BaTiO3 perovskite containing 1 barium vacancy and 1 oxygen vacancy per 8 formula units, stress-free Cm structure, most stable atomic arrangement found by DD-PBE0 on r²SCAN+rVV10 geometries (remark: not checked against measurements) → computed energy gap 3.65 eV
the gas-phase dissociative electron attachment e⁻ + ReO(OMe) → Re(OMe)⁻ + O by B2GP-PLYP-D3(BJ)//ωB97X-D3(BJ) (remark: not checked against measurements) → 0 K thermochemical threshold energy 6.41 eV